{"compound": "LaPdSn", "space_group": "P-62m", "system": "r2SCAN structure", "method": "PBEsol + Boltzmann transport with a constant mean free path", "remark": "not checked against measurements", "three-axis-averaged transverse orbital Δρ/ρ(0) at Bℓ = 100 T nm (ℓ the mean free path) [%]": 0.92, "three-axis-averaged transverse orbital Δρ/ρ(0) at Bℓ = 1000 T nm (ℓ the mean free path) [%]": 53, "ordinary (orbital) longitudinal magnetoresistance averaged over three axes at a field–mean-free-path product of 100 T nm [%]": 0.096, "ordinary (orbital) longitudinal magnetoresistance averaged over three axes at a field–mean-free-path product of 1000 T nm [%]": 1.9}
{"compound": "YPdGa₂", "space_group": "Cmcm, orthorhombic", "system": "r2SCAN cell and atomic positions, with b > c > a", "method": "HSE06 + Boltzmann transport with a constant mean free path", "remark": "not checked against measurements", "three-axis-averaged transverse orbital Δρ/ρ(0) at Bℓ = 100 T nm (ℓ the mean free path) [%]": 0.74, "three-axis-averaged transverse orbital Δρ/ρ(0) at Bℓ = 1000 T nm (ℓ the mean free path) [%]": 24, "ordinary (orbital) longitudinal magnetoresistance averaged over three axes at a field–mean-free-path product of 100 T nm [%]": 0.27, "ordinary (orbital) longitudinal magnetoresistance averaged over three axes at a field–mean-free-path product of 1000 T nm [%]": 8.4}
{"compound": "B27 titanium monosilicide", "system": "structure optimized with r2SCAN, axes chosen so that a > c > b", "method": "r2SCAN + Boltzmann transport with a constant mean free path", "remark": "not checked against measurements", "three-axis-averaged transverse orbital Δρ/ρ(0) at Bℓ = 100 T nm (ℓ the mean free path) [%]": 4.3, "three-axis-averaged transverse orbital Δρ/ρ(0) at Bℓ = 1000 T nm (ℓ the mean free path) [%]": 130, "ordinary (orbital) longitudinal magnetoresistance averaged over three axes at a field–mean-free-path product of 100 T nm [%]": 1.8, "ordinary (orbital) longitudinal magnetoresistance averaged over three axes at a field–mean-free-path product of 1000 T nm [%]": 35}
{"compound": "paolovite (Pd₂Sn)", "system": "r2SCAN-optimized geometry with lattice parameters b < a < c", "method": "r2SCAN + spin-orbit coupling + Boltzmann transport with a constant mean free path", "remark": "not checked against measurements", "three-axis-averaged transverse orbital Δρ/ρ(0) at Bℓ = 100 T nm (ℓ the mean free path) [%]": 2.9, "three-axis-averaged transverse orbital Δρ/ρ(0) at Bℓ = 1000 T nm (ℓ the mean free path) [%]": 52, "ordinary (orbital) longitudinal magnetoresistance averaged over three axes at a field–mean-free-path product of 100 T nm [%]": 1.3, "ordinary (orbital) longitudinal magnetoresistance averaged over three axes at a field–mean-free-path product of 1000 T nm [%]": 18}
{"compound": "LaPd₂Si₂", "space_group": "I4/mmm, tetragonal", "system": "relaxed using the r2SCAN functional", "method": "r2SCAN + Boltzmann transport with a constant mean free path", "remark": "not checked against measurements", "three-axis-averaged transverse orbital Δρ/ρ(0) at Bℓ = 100 T nm (ℓ the mean free path) [%]": 0.79, "three-axis-averaged transverse orbital Δρ/ρ(0) at Bℓ = 1000 T nm (ℓ the mean free path) [%]": 20, "ordinary (orbital) longitudinal magnetoresistance averaged over three axes at a field–mean-free-path product of 100 T nm [%]": 0.25, "ordinary (orbital) longitudinal magnetoresistance averaged over three axes at a field–mean-free-path product of 1000 T nm [%]": 9.5}
{"compound": "TlCu₄S₃", "space_group": "P4/mmm, tetragonal", "system": "relaxed using the r2SCAN functional", "method": "HSE06 + Boltzmann transport with a constant mean free path", "remark": "not checked against measurements", "three-axis-averaged transverse orbital Δρ/ρ(0) at Bℓ = 100 T nm (ℓ the mean free path) [%]": 1.4, "three-axis-averaged transverse orbital Δρ/ρ(0) at Bℓ = 1000 T nm (ℓ the mean free path) [%]": 49, "ordinary (orbital) longitudinal magnetoresistance averaged over three axes at a field–mean-free-path product of 100 T nm [%]": 0.73, "ordinary (orbital) longitudinal magnetoresistance averaged over three axes at a field–mean-free-path product of 1000 T nm [%]": 15}
{"compound": "HgTaS₂", "space_group": "R-3m, rhombohedral", "system": "relaxed using the r2SCAN functional", "method": "HSE06 + Boltzmann transport with a constant mean free path", "remark": "not checked against measurements; without dispersion, so weakly bound layers or chains may lie too far apart; the lattice has imaginary phonons at 295 K in one or more functionals", "three-axis-averaged transverse orbital Δρ/ρ(0) at Bℓ = 100 T nm (ℓ the mean free path) [%]": 0.54, "three-axis-averaged transverse orbital Δρ/ρ(0) at Bℓ = 1000 T nm (ℓ the mean free path) [%]": 29, "ordinary (orbital) longitudinal magnetoresistance averaged over three axes at a field–mean-free-path product of 100 T nm [%]": 0.31, "ordinary (orbital) longitudinal magnetoresistance averaged over three axes at a field–mean-free-path product of 1000 T nm [%]": 17}
{"compound": "V₃Co", "space_group": "Pm-3n, cubic", "system": "relaxed using the r2SCAN functional", "method": "r2SCAN + Boltzmann transport with a constant mean free path", "remark": "not checked against measurements", "three-axis-averaged transverse orbital Δρ/ρ(0) at Bℓ = 100 T nm (ℓ the mean free path) [%]": 0.82, "three-axis-averaged transverse orbital Δρ/ρ(0) at Bℓ = 1000 T nm (ℓ the mean free path) [%]": 26, "ordinary (orbital) longitudinal magnetoresistance averaged over three axes at a field–mean-free-path product of 100 T nm [%]": 0.36, "ordinary (orbital) longitudinal magnetoresistance averaged over three axes at a field–mean-free-path product of 1000 T nm [%]": 4.0}
{"compound": "LaPtSi₂", "space_group": "Cmcm, orthorhombic", "system": "crystal structure from r2SCAN, cell edges c, a, b in order of increasing length", "method": "HSE06 + Boltzmann transport with a constant mean free path", "remark": "not checked against measurements", "three-axis-averaged transverse orbital Δρ/ρ(0) at Bℓ = 100 T nm (ℓ the mean free path) [%]": 2.1, "three-axis-averaged transverse orbital Δρ/ρ(0) at Bℓ = 1000 T nm (ℓ the mean free path) [%]": 44, "ordinary (orbital) longitudinal magnetoresistance averaged over three axes at a field–mean-free-path product of 100 T nm [%]": 0.84, "ordinary (orbital) longitudinal magnetoresistance averaged over three axes at a field–mean-free-path product of 1000 T nm [%]": 14}
{"compound": "LaRhIn2", "space_group": "Cmcm", "system": "r2SCAN structure, axes a < c < b", "method": "r2SCAN + Boltzmann transport with a constant mean free path", "remark": "not checked against measurements", "three-axis-averaged transverse orbital Δρ/ρ(0) at Bℓ = 100 T nm (ℓ the mean free path) [%]": 1.7, "three-axis-averaged transverse orbital Δρ/ρ(0) at Bℓ = 1000 T nm (ℓ the mean free path) [%]": 41, "ordinary (orbital) longitudinal magnetoresistance averaged over three axes at a field–mean-free-path product of 100 T nm [%]": 0.76, "ordinary (orbital) longitudinal magnetoresistance averaged over three axes at a field–mean-free-path product of 1000 T nm [%]": 19}
{"compound": "WAl₄", "space_group": "Cm, monoclinic", "system": "crystal structure from r2SCAN, cell edges c, a, b in order of increasing length", "method": "LAK + Boltzmann transport with a constant mean free path", "remark": "not checked against measurements", "three-axis-averaged transverse orbital Δρ/ρ(0) at Bℓ = 100 T nm (ℓ the mean free path) [%]": 1.2, "three-axis-averaged transverse orbital Δρ/ρ(0) at Bℓ = 1000 T nm (ℓ the mean free path) [%]": 40, "ordinary (orbital) longitudinal magnetoresistance averaged over three axes at a field–mean-free-path product of 100 T nm [%]": 0.32, "ordinary (orbital) longitudinal magnetoresistance averaged over three axes at a field–mean-free-path product of 1000 T nm [%]": 11}
{"compound": "BaZnSi", "space_group": "P6₃/mmc, hexagonal", "system": "relaxed using the r2SCAN functional", "method": "r2SCAN + Boltzmann transport with a constant mean free path", "remark": "not checked against measurements", "three-axis-averaged transverse orbital Δρ/ρ(0) at Bℓ = 100 T nm (ℓ the mean free path) [%]": 1.5, "three-axis-averaged transverse orbital Δρ/ρ(0) at Bℓ = 1000 T nm (ℓ the mean free path) [%]": 60, "ordinary (orbital) longitudinal magnetoresistance averaged over three axes at a field–mean-free-path product of 100 T nm [%]": 0.14, "ordinary (orbital) longitudinal magnetoresistance averaged over three axes at a field–mean-free-path product of 1000 T nm [%]": 4.0}
{"compound": "Zr2PdH2", "space_group": "I4/mmm", "system": "r2SCAN structure", "method": "r2SCAN + Boltzmann transport with a constant mean free path", "remark": "not checked against measurements", "three-axis-averaged transverse orbital Δρ/ρ(0) at Bℓ = 100 T nm (ℓ the mean free path) [%]": 1.2, "three-axis-averaged transverse orbital Δρ/ρ(0) at Bℓ = 1000 T nm (ℓ the mean free path) [%]": 38, "ordinary (orbital) longitudinal magnetoresistance averaged over three axes at a field–mean-free-path product of 100 T nm [%]": 0.52, "ordinary (orbital) longitudinal magnetoresistance averaged over three axes at a field–mean-free-path product of 1000 T nm [%]": 13}
{"compound": "CsCl-type RhBe", "system": "relaxed using the r2SCAN functional", "method": "r2SCAN + Boltzmann transport with a constant mean free path", "remark": "not checked against measurements", "three-axis-averaged transverse orbital Δρ/ρ(0) at Bℓ = 100 T nm (ℓ the mean free path) [%]": 0.22, "three-axis-averaged transverse orbital Δρ/ρ(0) at Bℓ = 1000 T nm (ℓ the mean free path) [%]": 10, "ordinary (orbital) longitudinal magnetoresistance averaged over three axes at a field–mean-free-path product of 100 T nm [%]": 0.052, "ordinary (orbital) longitudinal magnetoresistance averaged over three axes at a field–mean-free-path product of 1000 T nm [%]": 1.7}
{"compound": "LiRuSn₄", "space_group": "I4/mcm, tetragonal", "system": "relaxed using the r2SCAN functional", "method": "HSE06 + Boltzmann transport with a constant mean free path", "remark": "not checked against measurements", "three-axis-averaged transverse orbital Δρ/ρ(0) at Bℓ = 100 T nm (ℓ the mean free path) [%]": 2.3, "three-axis-averaged transverse orbital Δρ/ρ(0) at Bℓ = 1000 T nm (ℓ the mean free path) [%]": 62, "ordinary (orbital) longitudinal magnetoresistance averaged over three axes at a field–mean-free-path product of 100 T nm [%]": 0.92, "ordinary (orbital) longitudinal magnetoresistance averaged over three axes at a field–mean-free-path product of 1000 T nm [%]": 21}
{"compound": "Mo3S4", "space_group": "R-3", "system": "r2SCAN structure", "method": "HSE06 + Boltzmann transport with a constant mean free path", "remark": "not checked against measurements", "three-axis-averaged transverse orbital Δρ/ρ(0) at Bℓ = 100 T nm (ℓ the mean free path) [%]": 2.6, "three-axis-averaged transverse orbital Δρ/ρ(0) at Bℓ = 1000 T nm (ℓ the mean free path) [%]": 70, "ordinary (orbital) longitudinal magnetoresistance averaged over three axes at a field–mean-free-path product of 100 T nm [%]": 1.3, "ordinary (orbital) longitudinal magnetoresistance averaged over three axes at a field–mean-free-path product of 1000 T nm [%]": 29}
{"compound": "BaPb", "space_group": "Cmcm, orthorhombic", "system": "crystal structure from r2SCAN, cell edges c, a, b in order of increasing length", "method": "PBEsol + Boltzmann transport with a constant mean free path", "remark": "not checked against measurements", "three-axis-averaged transverse orbital Δρ/ρ(0) at Bℓ = 100 T nm (ℓ the mean free path) [%]": 1.3, "three-axis-averaged transverse orbital Δρ/ρ(0) at Bℓ = 1000 T nm (ℓ the mean free path) [%]": 71, "ordinary (orbital) longitudinal magnetoresistance averaged over three axes at a field–mean-free-path product of 100 T nm [%]": 0.39, "ordinary (orbital) longitudinal magnetoresistance averaged over three axes at a field–mean-free-path product of 1000 T nm [%]": 8.4}
{"compound": "MgHg2", "space_group": "I4/mmm", "system": "r2SCAN structure", "method": "r2SCAN + Boltzmann transport with a constant mean free path", "remark": "not checked against measurements", "three-axis-averaged transverse orbital Δρ/ρ(0) at Bℓ = 100 T nm (ℓ the mean free path) [%]": 1.8, "three-axis-averaged transverse orbital Δρ/ρ(0) at Bℓ = 1000 T nm (ℓ the mean free path) [%]": 44, "ordinary (orbital) longitudinal magnetoresistance averaged over three axes at a field–mean-free-path product of 100 T nm [%]": 1.0, "ordinary (orbital) longitudinal magnetoresistance averaged over three axes at a field–mean-free-path product of 1000 T nm [%]": 19}
{"compound": "TaRu", "space_group": "P4/mmm, tetragonal", "system": "relaxed using the r2SCAN functional", "method": "r2SCAN + spin-orbit coupling + Boltzmann transport with a constant mean free path", "remark": "not checked against measurements; the lattice has imaginary phonons at 295 K in one or more functionals", "three-axis-averaged transverse orbital Δρ/ρ(0) at Bℓ = 100 T nm (ℓ the mean free path) [%]": 0.38, "three-axis-averaged transverse orbital Δρ/ρ(0) at Bℓ = 1000 T nm (ℓ the mean free path) [%]": 18, "ordinary (orbital) longitudinal magnetoresistance averaged over three axes at a field–mean-free-path product of 100 T nm [%]": 0.16, "ordinary (orbital) longitudinal magnetoresistance averaged over three axes at a field–mean-free-path product of 1000 T nm [%]": 7.1}
{"compound": "La₂Ni₅B₄", "space_group": "C2/m, monoclinic", "system": "structure optimized with r2SCAN, axes chosen so that a > c > b", "method": "PBEsol + Boltzmann transport with a constant mean free path", "remark": "not checked against measurements", "three-axis-averaged transverse orbital Δρ/ρ(0) at Bℓ = 100 T nm (ℓ the mean free path) [%]": 1.2, "three-axis-averaged transverse orbital Δρ/ρ(0) at Bℓ = 1000 T nm (ℓ the mean free path) [%]": 35, "ordinary (orbital) longitudinal magnetoresistance averaged over three axes at a field–mean-free-path product of 100 T nm [%]": 0.60, "ordinary (orbital) longitudinal magnetoresistance averaged over three axes at a field–mean-free-path product of 1000 T nm [%]": 20}
{"compound": "LuB4", "space_group": "P4/mbm", "system": "r2SCAN structure", "method": "PBEsol + Boltzmann transport with a constant mean free path", "remark": "not checked against measurements", "three-axis-averaged transverse orbital Δρ/ρ(0) at Bℓ = 100 T nm (ℓ the mean free path) [%]": 3.4, "three-axis-averaged transverse orbital Δρ/ρ(0) at Bℓ = 1000 T nm (ℓ the mean free path) [%]": 98, "ordinary (orbital) longitudinal magnetoresistance averaged over three axes at a field–mean-free-path product of 100 T nm [%]": 1.6, "ordinary (orbital) longitudinal magnetoresistance averaged over three axes at a field–mean-free-path product of 1000 T nm [%]": 26}
{"compound": "YCuIn", "space_group": "P-62m", "system": "r2SCAN structure", "method": "PBEsol + Boltzmann transport with a constant mean free path", "remark": "not checked against measurements", "three-axis-averaged transverse orbital Δρ/ρ(0) at Bℓ = 100 T nm (ℓ the mean free path) [%]": 1.1, "three-axis-averaged transverse orbital Δρ/ρ(0) at Bℓ = 1000 T nm (ℓ the mean free path) [%]": 33, "ordinary (orbital) longitudinal magnetoresistance averaged over three axes at a field–mean-free-path product of 100 T nm [%]": 0.53, "ordinary (orbital) longitudinal magnetoresistance averaged over three axes at a field–mean-free-path product of 1000 T nm [%]": 13}
{"compound": "Ti2C", "space_group": "Fd-3m", "system": "r2SCAN structure", "method": "HSE06 + Boltzmann transport with a constant mean free path", "remark": "not checked against measurements", "three-axis-averaged transverse orbital Δρ/ρ(0) at Bℓ = 100 T nm (ℓ the mean free path) [%]": 2.7, "three-axis-averaged transverse orbital Δρ/ρ(0) at Bℓ = 1000 T nm (ℓ the mean free path) [%]": 55, "ordinary (orbital) longitudinal magnetoresistance averaged over three axes at a field–mean-free-path product of 100 T nm [%]": 0.97, "ordinary (orbital) longitudinal magnetoresistance averaged over three axes at a field–mean-free-path product of 1000 T nm [%]": 11}
{"compound": "RhHg₂", "space_group": "P4/mmm, tetragonal", "system": "relaxed using the r2SCAN functional", "method": "HSE06 + Boltzmann transport with a constant mean free path", "remark": "not checked against measurements", "three-axis-averaged transverse orbital Δρ/ρ(0) at Bℓ = 100 T nm (ℓ the mean free path) [%]": 0.84, "three-axis-averaged transverse orbital Δρ/ρ(0) at Bℓ = 1000 T nm (ℓ the mean free path) [%]": 23, "ordinary (orbital) longitudinal magnetoresistance averaged over three axes at a field–mean-free-path product of 100 T nm [%]": 0.25, "ordinary (orbital) longitudinal magnetoresistance averaged over three axes at a field–mean-free-path product of 1000 T nm [%]": 7.8}